Calculated properties

Formula	System	Functional	Remark	Result
SiH₃SiHSiH₂(a) → SiH₃SiH(a) + SiH₂(a), CoSi₂(110), Co/Si termination	-	harmonic transition-state theory on r²SCAN+rVV10//rev-vdW-DF2	the same calculation in rev-vdW-DF2 missed its lab check on barriers; the saddle has no imaginary mode on a rigid slab; the barrier may be too low, as DFT didn't follow the whole path	log10 of the forward rate constant in s⁻¹ (200 °C) 10.3; log10 of the forward rate constant in s⁻¹ (300 °C) 10.8; log10 of the forward rate constant in s⁻¹ (400 °C) 11.2; log10 of the backward rate constant in s⁻¹ (300 °C, per site at unit coverages) 3.4
reaction Mo(PhEt)2* → Mo(PhEt)* + PhEt* on Mo(321)	PhEt: ethylbenzene	harmonic transition-state theory on r²SCAN+rVV10//rev-vdW-DF2	the same calculation in rev-vdW-DF2 missed its lab check on barriers; an adsorbate's ring lies on the surface, and has nearly left its metal; the barrier may be too low, as DFT didn't follow the whole path	log10 of the forward rate constant in s⁻¹ (200 °C) 8.8; log10 of the forward rate constant in s⁻¹ (300 °C) 9.6; log10 of the forward rate constant in s⁻¹ (400 °C) 10.1; log10 of the backward rate constant in s⁻¹ (300 °C, per site at unit coverages) 4.7
loss of adsorbed cyclo[CH₂CHCHCHCHCH] from adsorbed Ir(cyclo[CH₂CHCHCHCHCH])(EtCp), leaving adsorbed Ir(EtCp), on Ir(111)	-	harmonic transition-state theory on r²SCAN+rVV10//rev-vdW-DF2	the same calculation in rev-vdW-DF2 missed its lab check on barriers; an adsorbate's ring lies on the surface, and has nearly left its metal	log10 of the forward rate constant in s⁻¹ (200 °C) 6.7; log10 of the forward rate constant in s⁻¹ (300 °C) 7.8; log10 of the forward rate constant in s⁻¹ (400 °C) 8.6
the reaction Si2Cl6* → SiCl2SiCl3* + Cl* on Si-terminated C54-TiSi2(111) precovered with 8.8 Si per nm²	1.36 nm² cell	harmonic transition-state theory on RPBE//rev-vdW-DF2	DFT didn't follow the whole path; the reactant is unbound in this method, so this means little	log10 of the forward rate constant in s⁻¹ (200 °C) 3.0; log10 of the forward rate constant in s⁻¹ (300 °C) 4.6; log10 of the forward rate constant in s⁻¹ (400 °C) 5.7
elementary step AlH₂(acac)* → AlH₂* + acac* over the Co(0001) slab	acac: acetylacetonate	harmonic transition-state theory on optB88-vdW//rev-vdW-DF2	the same calculation in rev-vdW-DF2 missed its lab check on barriers; the path may rise further; only an estimate, as no saddle converged; a reactant or product has no intact minimum	log10 of the forward rate constant in s⁻¹ (200 °C) 4.4; log10 of the forward rate constant in s⁻¹ (300 °C) 5.7; log10 of the forward rate constant in s⁻¹ (400 °C) 6.6; log10 of the reaction probability per collision from the gas (300 °C) 0.0
the reaction TiCpNCl3* → TiCpCl3* + N* on N/Ti-terminated TiN(100)	-	harmonic transition-state theory on r²SCAN+rVV10//rev-vdW-DF2	the same calculation in rev-vdW-DF2 missed its lab check on barriers; no saddle was found on the path	log10 of the forward rate constant in s⁻¹ (200 °C) -15.6; log10 of the forward rate constant in s⁻¹ (300 °C) -10.5; log10 of the forward rate constant in s⁻¹ (400 °C) -6.9
Ru(acac)3* → Ru(acac)2* + acac* on CH₃-modified Ru(101̄5) (CH₃ coverage 4.1 nm⁻²)	1.69 nm² cell, acac: acetylacetonate	harmonic transition-state theory on RPBE//rev-vdW-DF2	may be too fast, as any rise to the separated fragments isn't counted; the reactant is unbound in this method, so this means little	log10 of the forward rate constant in s⁻¹ (200 °C) 4.1; log10 of the forward rate constant in s⁻¹ (300 °C) 5.5; log10 of the forward rate constant in s⁻¹ (400 °C) 6.4
reaction Cu(acac)2* → Cu(acac)* + acac* on Al-terminated θ-CuAl2(001) precovered with 1.1 acac per nm²	1.83 nm² cell, acac: acetylacetonate	harmonic transition-state theory on r²SCAN+rVV10//rev-vdW-DF2	the same calculation in rev-vdW-DF2 missed its lab check on clean surfaces' barriers; it may split as it lands; the saddle has no imaginary mode on a rigid slab; may be too fast, as any rise to the separated fragments isn't counted	log10 of the forward rate constant in s⁻¹ (200 °C) 10.4; log10 of the forward rate constant in s⁻¹ (300 °C) 10.7; log10 of the forward rate constant in s⁻¹ (400 °C) 11.0